{"formula": "bilayer of WSiGeN4 (N-Si-N-W-N-Ge-N from the bottom) in AbBcBbA CaAbAaC stacking", "case": "bottom-up stacking notation, uppercase anions", "xc": "r2SCAN+rVV10", "remark": "not checked against measurements", "energy relative to AbBcBbA BcCaCcB stacking [meV per unit cell]": -4.97, "electrostatic potential step (vacuum above minus below) [mV]": -1149.3, "electron transfer from the lower layer to the upper [×10¹² cm⁻²]": 2.94}
{"formula": "parallel bilayer of WSi2N4 with its upper layer shifted 1/6 of the cell's long diagonal from AbBcBbA AbBcBbA stacking", "case": "at -4% biaxial strain, sites lettered from the bottom, anions in capitals, AbBcBbA BcCaCcB is at 1/3", "xc": "r2SCAN+rVV10", "remark": "not checked against measurements", "energy relative to AbBcBbA BcCaCcB stacking [meV per unit cell]": 29.38, "interlayer spacing between the facing atomic planes [Å]": 3.198, "electrostatic potential step (vacuum above minus below) [mV]": 18.0}
{"formula": "bilayer of MoSiGeN4 (N-Si-N-Mo-N-Ge-N from the bottom) on MoSi2N4 in AbBcBbA CaAbAaC stacking", "case": "stacking notation starts at the bottom, capitals mark anions, common in-plane lattice imposed on the layers", "xc": "r2SCAN+rVV10", "remark": "not checked against measurements", "energy relative to AbBcBbA BcCaCcB stacking [meV per unit cell]": 0.01, "interlayer spacing between the facing atomic planes [Å]": 2.991, "electrostatic potential step (vacuum above minus below) [mV]": -724.8, "interlayer shear mode of rigid layers [cm-1]": 18.1, "interlayer breathing mode of rigid layers [cm-1]": 32.5, "electron transfer from the lower layer to the upper [×10¹² cm⁻²]": 2.91}